As measured, AgTlS (phase not stated) has a formation enthalpy of -73.3 kJ/mol (298 K, EMF). Within vdW-DF2, AgTlS (space group P4/nmm) is found to have an enthalpy of formation of -0.31 eV atom⁻¹. AgPS4Sn (space group Imma, #74) was studied in LDA (remark: doubtful: it includes the strain energy of another functional's geometry), where its enthalpy of formation equals -0.26 eV atom⁻¹.